{"compound": "silicon carbide", "space_group": "F-43m, #216", "system": "Li interstitial at the Si-core 90° Shockley partial dislocation, Burgers vector 1/6⟨112⟩, line along ⟨110⟩, glide plane (111), core structure: glide set, with the double-period reconstruction, one defect per 12.3 Å of line", "method": "r²SCAN", "remark": "this method missed its lab check in Si", "defect–dislocation binding energy at EF = EV + 0.52 eV, positive for attraction [eV]": 0.51, "defect–dislocation binding energy at EF = EV + 1.72 eV, positive for attraction [eV]": 0.51}
{"compound": "Si", "space_group": "Fd-3m", "system": "Cd on Si's site at the perfect screw dislocation, Burgers vector 1/2⟨110⟩, line along ⟨110⟩, core structure: glide set, reconstructed with a double period, one defect per 15.4 Å of line", "method": "r²SCAN", "remark": "this method missed its lab check", "defect–dislocation binding energy at EF = EV + 0.21 eV, positive for attraction [eV]": 1.38, "defect–dislocation binding energy at EF = EV + 0.57 eV, positive for attraction [eV]": 1.13}